| compound | case | method | remark | ΔE‡ relative to the separated reactants [eV] | energy barrier with respect to the adsorbed state [eV] | TS energy on the inhibited surface relative to that on the uninhibited surface, each at its best site [eV] |
|---|---|---|---|---|---|---|
| bare Ru(0001) | reaction Hf(NMe2)4 → C8H23HfN4* + H* (by C-H scission; Hf(NMe2)4 = tetrakis(dimethylamido)hafnium) at a full inhibitor layer of CF3C2H4SH (bound by CF3C2H4SH → C3H4SF3* + ½ H2; 5.7 per nm²), less one molecule per cell,, 1.57 nm² cell | r²SCAN+rVV10 | not checked against measurements; an unconfirmed saddle; the reference layer relaxed to a lower form | 1.13 | 1.70 | 4.70 |
| amorphous HfO2 with 6.7 OH per nm² | reaction O-H* + Hf(NMe2)4 → O-Hf(NMe2)3* + HNMe2 (Hf(NMe2)4 = tetrakis(dimethylamido)hafnium) at a full inhibitor layer of p-toluidine (bound by toluidine + OH* → C7H8N* + H2O; 4.2 per nm²), less one molecule per cell,, 1.19 nm² cell | ωB97M-V//r²SCAN+rVV10 | not checked against measurements; from a constrained structure, not a true saddle; one patch of a glass that a learned potential made | 1.60 | 2.73 | 3.73 |